Simulation summary

Q: What does PBEsol give for Hg$_2$Cd$_3$SSe$_4$ (space group R3m, No. 160)?
A: The heat of formation is -0.41 eV per atom.